At the rev-vdW-DF2 level, the decomposition of WOCl4* to WOCl3* + Cl* over silicon-terminated tetragonal WSi2(112) with preadsorbed hydrogen (7.2 atoms/nm²) (supercell area of 1.24 nm²) (remark: the layer rearranges into a higher form than its reference, and a lower one may exist; DFT didn't follow the whole path) shows a r(W···Cl) of the scissile bond in the transition structure of 2.36 Å, a modulus of the imaginary harmonic frequency of the transition structure on a rigid slab of 21 cm-1, a net Bader charge on the adsorbate in the activated complex of -1.02 e and a ZPVE correction to the forward barrier height of -0.01 eV.